crystal & case & method & remark & result \\
\hline
atomic O adsorbed on hydroxylated wurtzite ZnO(10-10), with 3.0 terminal OH, 3.0 bridging OH and 3.0 H2O per nm² & surface coverage 0.75 /nm² & HSE06-D3//r²SCAN+rVV10 & not checked against measurements; at best metastable, as a reacted form is lower in r2SCAN+rVV10; a bond of the surface opens & adsorption energy E_ads (negative = exothermic) -1.60 eV; adsorption energy relative to ½ O2 1.12 eV \\
gas-phase dissociative electron attachment e⁻ + SiPhCl2 → SiPhCl + Cl⁻ & - & ωB97M-V//ωB97X-D3(BJ) & not checked against measurements & Eth (thermochemical, 0 K) -0.45 eV \\
SiF3CH3(ads) on NiSi2(111) with Si termination & - & detailed balance with unit sticking on r²SCAN+rVV10//rev-vdW-DF2 & the same calculation in rev-vdW-DF2 missed its lab check on binding energies & log10 of the rate constant for desorption in s⁻¹ at 200 °C 12.8; log10 of the rate constant for desorption in s⁻¹ at 300 °C 13.1; log10 of the rate constant for desorption in s⁻¹ at 400 °C 13.3 \\
gaseous SbCl2(NHMe) & name: dichloro(methylamido)antimony & B2GP-PLYP-D3(BJ)//ωB97X-D3(BJ) & not checked against measurements; the ion is at best metastable & adiabatic ionisation energy 8.66 eV \\